KTi2W3In2 (P4/nmm) / r2SCAN+rVV10 / cell volume per atom: 24.5 Å³/atom
Rb2GdScO4 (Pc) / HSE06 / calculated direct gap E_g^dir: 4.54 eV / calculated energy gap including spin-orbit interaction: 4.48 eV
Sb15IF48 (Cm) / HSE06 / calculated direct gap E_g^dir: 3.99 eV / calculated energy gap including spin-orbit interaction: 3.89 eV
Al5O6(AsO4) (P-1) / r2SCAN / calculated bandgap energy: 3.98 eV
Ba2NiPtO6 (R-3m) / r2SCAN+U / mass density: 7.60 g/cc / formation energy ΔE_cp relative to the most competing phases: 56 meV/atom / N(E_F): 0.49 per eV per atom
AgCuZnSnTe4 (I-4) / r2SCAN+rVV10 / net magnetization: 0.00 Bohr magnetons per atom
Mg7TeI12 (R-3) / r2SCAN+rVV10 / cell volume per atom: 33.5 Å³/atom
NiAl6TiO12 (R-3), (3-2-12) surface plane / r2SCAN / surface energy γ: 1.77 J/m^2
Mo2Pd (C2/m) / r2SCAN / mass density: 10.73 g/cc / formation energy ΔE_cp relative to the most competing phases: 66 meV/atom / E_coh per atom: 5.09 eV per atom / N(E_F): 0.69 per eV per atom
MgZn2Be2Te5 (C2), (2 0 -1) surface plane / r2SCAN / surface energy γ: 0.35 J/m^2
CsCeZnSe2S (Cmcm) / r2SCAN / net magnetization: 0.00 Bohr magnetons per atom
Cu2O (C2/m), (1 0 0) surface plane / r2SCAN+U+rVV10 / surface energy γ: 0.80 J/m^2